First-principles data

crystal  symmetry  theory  result
monoclinic RbMnCl₄  P2₁/c, monoclinic  r2SCAN+U  magnetic moment per atom 0.67 μB/atom
tetragonal Mn₃CN  I4mm, tetragonal  DFT (r2SCAN)  maximum local moment m_max 3.20 μB; μ_0M_s 0.00 T; abs((N_↑ − N_↓)/(N_↑ + N_↓)) at EF 0.0 %; energetic preference for ferromagnetism over the lowest-lying alternative ordering -175.4 meV per magnetic atom
hexagonal Co₂BeB₃  P6/mmm, hexagonal  DFT (r2SCAN)  magnetic moment per atom 0.25 μB/atom
monoclinic ordered Hg₀.₅Cd₀.₅P₂N₄  C2, monoclinic  DFT (r2SCAN)  bulk modulus K 161 GPa